According to r2SCAN meta-GGA, MgZn$_3$W$_4$O$_{16}$ in C2, monoclinic has a cell volume per atom of 11.0 Å^3/atom. At the DFT (PBEsol) level, LaAgOSe in P4/nmm shows a m$_e$* of 0.24 m_0.